DFT results

## Ir2Cr (space group Fmmm)
DFT-LDA results
volume: 13 Å³ per atom

## CdZn2S3 (space group I-4m2), +2.25% biaxial strain in the (001) plane
DFT (PBEsol) results
hole mass (harmonic mean over directions): 0.342 m_e
energy relative to the unstrained cell: 4.524 meV/atom
mean in-plane stress, positive in tension: 1.582 GPa

## Cd3Mg2S4Se (space group Imm2), +1.5% biaxial strain in the (001) plane, other dimensions held
DFT (PBEsol) results
lowest optical phonon at the zone centre (negative if imaginary): 40.56 cm⁻¹
mean electronic relative permittivity: 5.510
long-wavelength refractive index (mean over directions): 2.347

## Mg2Rb2H4ClF (space group I4/mmm)
DFT (r2SCAN) results
static permittivity: 13

## Lu2SrS2H4 (space group I4/mmm)
CHGNet 0.3.0 (machine-learned potential) results
remark: without LO-TO splitting
top optical phonon: 1167 cm⁻¹

## AlIn3As2Sb2 (space group Pmm2), +1% uniaxial strain along [010]
PET-OMAD-S (machine-learned potential) results
remark: without LO-TO splitting
top optical phonon: 315 cm⁻¹

## Zn2ZrAg (space group P4/mmm)
DFT (r2SCAN) results
lowest optical phonon at the zone centre (negative if imaginary): 112.0 cm⁻¹

## Cs3HF2 (space group P-3m1)
DFT (r2SCAN) results
volume: 29 Å³ per atom

## Mo2SSeTe2 (space group R3m)
r2SCAN+rVV10+SOC results
mean electron mass: 0.83 electron masses

## AlGa2In2As5 (space group I-4m2), -0.8% biaxial strain in the (001) plane
PET-OMat-S (machine-learned potential) results
lowest optical phonon at the zone centre (negative if imaginary): 45.03 cm⁻¹

## thortveitite-type scandium digermanate, +1.5% biaxial strain in the (100) plane
DFT (PBEsol) results
remark: without LO-TO splitting
top optical phonon: 983 cm⁻¹

## Cs2RbGaF6 (space group R-3)
SevenNet-0 (machine-learned potential) results
energy of formation: -2.8 eV per atom

## InCuSrS3 (space group Cmcm)
DFT (PBEsol) results
remark: doubtful
mean electronic relative permittivity: 8.730
long-wavelength refractive index (mean over directions): 2.955

## Pt2Ta2Sr (space group I4/mmm)
PET-OMat-S (machine-learned potential) results
bulk modulus: 99 GPa

## MgZn2Te3 (space group P31m)
PET-OMAD-S+D3(BJ) (machine-learned potential) results
volume: 29 Å³ per atom

## Fe2Sr2OSe2F2 (space group I4/mmm), at 8 GPa
MACE-MPA-0 (machine-learned potential) results
remark: without LO-TO splitting
top optical phonon: 478 cm⁻¹